DFT results

| Compound | System | Method | Remark | ω_max of the defect (harmonic, host fixed) [1/cm] | Bader charge on that F atom [e] |
|---|---|---|---|---|---|
| fluorine interstitial in low-density a-InGaZnO4 with a density of 5.53 g cm⁻³ | charge -1, as a fluoride ion, with F bonded to Zn at 1.92 Å, Zn at 2.02 Å, In at 2.39 Å | r2SCAN | a learned potential made the glass | 432 | -0.79 |